First-principles data

## monoclinic NbCrSr2O6 [C2/m], at 2 GPa
HSE results
remark: not the ground state
lattice constant a: 9.593 Å
lattice constant b: 5.537 Å
lattice constant c: 5.556 Å
density: 5.744 g/cm³
mean distance to the nearest neighbour: 2.087 Å
shortest distance from O to its first shell of neighbours: 1.964 Å

## monoclinic NiCoIr2 [C2/m], -0.75% [100] uniaxial strain
r²SCAN results
lowest optical phonon at the zone centre (negative if imaginary): 118.7 cm⁻¹

## monoclinic Cs2H2S [C2/c]
B1WC results
calculated smallest direct gap: 3.999 eV

## orthorhombic GaFe3 [Immm], +1% [010] uniaxial strain
GGA-PBEsol results
density of states within about 0.2 eV of the Fermi level: 0.777 states/eV per atom
mean Fermi velocity: 2.914 10⁵ m/s
spin polarisation near the Fermi level: -21.95 %
largest spin moment on one atom: 2.268 μB
energy relative to the unstrained cell: 0.427 meV/atom
uniaxial stress, positive in tension: 1.307 GPa
observed: unstrained GaFe3 (Fm-3m): ordered moment 1.5 μB (for Fe, 298 K, site A)

## triclinic I8BrCl3 [P1], -2.25% (100) biaxial strain
HSE06+D3(BJ) results
calculated smallest direct gap: 2.394 eV
energy relative to the unstrained cell: 2.353 meV/atom
mean in-plane stress, positive in tension: -0.466 GPa

## Ni3Cu [P4/mmm]
GGA-PBEsol results
lowest optical phonon at the zone centre (negative if imaginary): 149.6 cm⁻¹

## Ba4Hg2BiAsSb2 [Pm]
r²SCAN results
volume: 37 Å³/atom

## tetragonal YCaNO [P4/mmm]
GGA-PBEsol results
formation energy: -2.4 eV/atom